## Ba3OS2 (P-3m1), under uniaxial strain of +1.6% in the [1-100] direction
LAK results
strain energy: 0.846 meV atom⁻¹
σ_uniaxial (tensile > 0): 0.714 GPa

## Sn2PbMgTe4 (P2/m), +1.5% equibiaxial strain in (001)
DFT (PBEsol) results
strain energy: 2.470 meV atom⁻¹
mean in-plane stress σ∥ (positive = tensile): 0.859 GPa

## gallium arsenide (P42/mnm), (001) in-plane biaxial strain of +3.6%, no out-of-plane cell relaxation
GFN1-xTB (tight binding) results
strain energy: 22.00 meV atom⁻¹
mean in-plane stress σ∥ (positive = tensile): 3.589 GPa

## Si2CGe (P-4m2), under uniaxial strain of -0.5% in the [100] direction
GFN1-xTB (tight binding) results
strain energy: 0.278 meV atom⁻¹
σ_uniaxial (tensile > 0): -1.014 GPa

## Pb4SeTe3 (P4/mmm), (110) in-plane biaxial strain of +3%, no out-of-plane cell relaxation
GFN1-xTB (tight binding) results
strain energy: 43.90 meV atom⁻¹
mean in-plane stress σ∥ (positive = tensile): 7.397 GPa

## NaBrF2 (P63/mmc), under uniaxial strain of -1.5% in the [0001] direction
BEEF-vdW results
strain energy: 0.861 meV atom⁻¹
σ_uniaxial (tensile > 0): -0.842 GPa

## Ba2HfSe4 (I4/mmm), +1.5% biaxial strain in the (001) plane, other dimensions held
DFT (PBEsol) results
strain energy: 4.883 meV atom⁻¹
mean in-plane stress σ∥ (positive = tensile): 1.846 GPa

## InTlNa2Br4 (P2/m), under uniaxial strain of +1.5% in the [100] direction
DFT (PBEsol) results
strain energy: 0.322 meV atom⁻¹
σ_uniaxial (tensile > 0): 0.229 GPa

## lead diselenide (Pa-3), (111) in-plane biaxial strain of +2.4%, no out-of-plane cell relaxation
SevenNet-0 (machine-learned potential) results
strain energy: 7.073 meV atom⁻¹
mean in-plane stress σ∥ (positive = tensile): 1.377 GPa

## SnNa2TeO6 (R3), under uniaxial strain of +1% in the [0001] direction
r2SCAN meta-GGA results
strain energy: 0.355 meV atom⁻¹
σ_uniaxial (tensile > 0): 0.861 GPa

## Ga4HgP4Te (R3m), -1.2% equibiaxial strain in (0001)
r2SCAN meta-GGA results
strain energy: 3.276 meV atom⁻¹
mean in-plane stress σ∥ (positive = tensile): -1.920 GPa

## GaRh2BaAs (I4mm), +1% equibiaxial strain in (100)
SevenNet-0 (machine-learned potential) results
strain energy: 0.945 meV atom⁻¹
mean in-plane stress σ∥ (positive = tensile): 0.695 GPa

## Zn4MgSSe4 (I-4m2), under uniaxial strain of +2% in the [001] direction
optB88-vdW results
strain energy: 1.317 meV atom⁻¹
σ_uniaxial (tensile > 0): 0.895 GPa

## alpha-strontium metasilicate, +0.8% equibiaxial strain in (100)
DFT (PBEsol) results
strain energy: 0.901 meV atom⁻¹
mean in-plane stress σ∥ (positive = tensile): 1.211 GPa

## chalcopyrite silver gallium sulfide, -1.5% equibiaxial strain in (001)
DFT (PBEsol) results
strain energy: 2.055 meV atom⁻¹
mean in-plane stress σ∥ (positive = tensile): -1.061 GPa

## Ta2BiInO8 (P-1), -0.8% equibiaxial strain in (001)
MACE-MPA-0 (machine-learned potential) results
strain energy: 1.079 meV atom⁻¹
mean in-plane stress σ∥ (positive = tensile): -1.658 GPa

## tetragonal copper(I) tetraiodomercurate(II), under uniaxial strain of -3% in the [001] direction
GFN1-xTB (tight binding) results
strain energy: 1.973 meV atom⁻¹
σ_uniaxial (tensile > 0): -0.615 GPa

## CdZnTe2 (Pmc21), +4.5% shear strain between [100] and [001]
OFR2 results
strain energy: 2.803 meV atom⁻¹
shear stress: 0.652 GPa

## HgSnCs2Br6 (R-3), +1.2% equibiaxial strain in (0001)
vdW-DF results
strain energy: 1.180 meV atom⁻¹
mean in-plane stress σ∥ (positive = tensile): 0.401 GPa

## GaBP2 (P-4m2), +1.2% biaxial strain in the (110) plane
PET-OMat-S (machine-learned potential) results
strain energy: 2.707 meV atom⁻¹
mean in-plane stress σ∥ (positive = tensile): 2.284 GPa

## ZrO2 (Pca21), +3.6% shear strain between [001] and [010]
rigid-ion Morse (force field) results
strain energy: 6.538 meV atom⁻¹
shear stress: 5.083 GPa

## SnTi2Sr3O9 (P-3m1), under uniaxial strain of -1.2% in the [11-20] direction
SevenNet-l3i5 (machine-learned potential) results
strain energy: 1.338 meV atom⁻¹
σ_uniaxial (tensile > 0): -2.797 GPa

## ZnN6 (P21/c), under uniaxial strain of -1.5% in the [010] direction
rVV10 results
strain energy: 0.228 meV atom⁻¹
σ_uniaxial (tensile > 0): -0.357 GPa

## Ga3BP4 (P-4m2), +0.75% equibiaxial strain in (001)
GFN1-xTB (tight binding) results
strain energy: 0.907 meV atom⁻¹
mean in-plane stress σ∥ (positive = tensile): 0.964 GPa

## CdZn4S2Te3 (R3m), -1.6% biaxial strain in the (10-10) plane
DFT (PBEsol) results
strain energy: 4.021 meV atom⁻¹
mean in-plane stress σ∥ (positive = tensile): -1.599 GPa

## Ga2InP2Sb (Imm2), uniaxial [010] strain of -2.25%, laterally clamped
DFT (PBEsol) results
strain energy: 4.921 meV atom⁻¹
σ_uniaxial (tensile > 0): -2.927 GPa

## Pb5S3Se2 (R-3m), uniaxial [0001] strain of -4.5%, laterally clamped
BEEF-vdW results
strain energy: 13.86 meV atom⁻¹
σ_uniaxial (tensile > 0): -3.400 GPa

## MgSrSe2 (R-3m), +0.5% equibiaxial strain in (0001)
r2SCAN meta-GGA results
strain energy: 0.363 meV atom⁻¹
mean in-plane stress σ∥ (positive = tensile): 0.513 GPa

## Mg3BN3 (P4/mmm), +2% biaxial strain in the (001) plane
DFT-LDA results
strain energy: 6.676 meV atom⁻¹
mean in-plane stress σ∥ (positive = tensile): 5.486 GPa

## CoPt3 (Pm-3m), -1.5% biaxial strain in the (001) plane
PET-OMat-S (machine-learned potential) results
strain energy: 5.572 meV atom⁻¹
mean in-plane stress σ∥ (positive = tensile): -4.265 GPa

## barium zincate (Cmcm), +1% equibiaxial strain in (010)
r2SCAN meta-GGA results
strain energy: 1.445 meV atom⁻¹
mean in-plane stress σ∥ (positive = tensile): 1.701 GPa

## CdRb3H5 (I4/mcm), +0.8% equibiaxial strain in (001)
DFT (PBEsol) results
strain energy: 0.200 meV atom⁻¹
mean in-plane stress σ∥ (positive = tensile): 0.192 GPa